First-principles data

When orthorhombic Ni₄GeSi₃ (space group Amm2, No. 38) ((001) biaxial strain, ε = +0.75%) is calculated with MACE-MPA-0 (machine-learned potential), the volume per atom is 12 Å³/atom.
When HfSnTe4 (space group I-4) (+2.4% biaxial strain in the (001) plane) is calculated with PBE, the lattice strain Δd/d0 of the (001) planes is -2.252 %.
When NaBaTiBiO6 (space group F-43m) is calculated with PBE (remark: doubtful), the directionally averaged hole effective mass (harmonic mean) is 1.317 m_e.
When orthorhombic Sn₂WMoSe₈ (space group Imm2, No. 44) is calculated with r2SCAN+rVV10, the maximum distance from Mo to its first-shell neighbors is 2.603 angstrom.
We ran PBEsol on monoclinic RuNiSi₂ (space group P2₁, No. 4) and found that its incompressibility is 232 GPa.
We ran PBE on a 2D slab of VSn₂PtS₈ (under an in-plane biaxial strain of +0.8%) and found that its electronic density of states near the Fermi level (within about 0.2 eV) is 0.257 states/eV per atom, its spin polarisation in the vicinity of the Fermi level is 99.75 % and its highest spin moment of any atom is 0.912 μB.
When monoclinic Y₂HfGeO₇ (space group Cm, No. 8) (external pressure of 5 GPa) is calculated with PBE, the calculated bandgap energy is 2.2 eV.
When HfSiC2 (space group P3m1) (+0.75% shear strain between [1-100] and [0001]) is calculated with PBE (remark: doubtful), the static dielectric constant κ is 17.
We ran PBE on orthorhombic HfGeO₄ (hafnium germanate) (space group Pnc2, No. 30) and found that its static dielectric constant κ is 23.
When tetragonal Cd₂HgBr₃I₃ (space group I4̄m2, No. 119) (external pressure of 2 GPa) is calculated with PBE+D3(BJ), the volumetric change is -7.745 %.
We ran PBE+U on Li2VNbO6 (space group R-3) (remark: doubtful) and found that its electron effective mass m* is 0.59 m_e.
We ran PET-OMat-S (machine-learned potential) on monoclinic MoNb₇N₈ (space group P2/m, No. 10) and found that its volume per atom is 11 Å³/atom.
When trigonal WMoAl₁₀ (space group P312, No. 149) is calculated with EAM (force field), the volume per atom is 17 Å³/atom.
We ran PBE on trigonal LuYO₃ (space group P3m1, No. 156) (constrained to the LaYO₃ lattice) and found that its average nearest-neighbor distance is 2.322 angstrom and its mean Lu-site bond distance (CN = 7) is 2.470 angstrom.
When VCoSi (space group F-43m) (-2% biaxial strain in the (001) plane) is calculated with SevenNet-l3i5 (machine-learned potential), the elastic strain energy is 5.612 meV per atom and the average in-plane stress (σxx + σyy)/2 (tensile > 0) is -3.185 GPa.
We ran PET-MAD-S 1.6 (machine-learned potential) on rhombohedral CuZr (space group R3̄m, No. 166) (remark: doubtful: it relaxed to a cell whose proportions differ from the given one's by over 8%) and found that its volume per atom is 18 Å³/atom.